Calculated properties

ordered Mg0.25Zn0.75Se (P-43m), substitutional Gd on the Mg site (GdMg), chemically ordered alloy by HSE06 -> nearest-neighbor Gd-Se distance (charge state +1) 2.72 angstrom, Gd off-site displacement, q = +1 0.01 angstrom
ordered Mg0.5Zn0.5Se (P-4m2), substitutional Gd on the Mg site (GdMg), chemically ordered alloy by DD-RSH-CAM -> nearest-neighbor Gd-Se distance (charge state +1) 2.73 angstrom, Gd off-site displacement, q = +1 0.02 angstrom, nearest-neighbor Gd-Se distance (charge state -1) 2.74 angstrom, Gd off-site displacement, q = -1 0.34 angstrom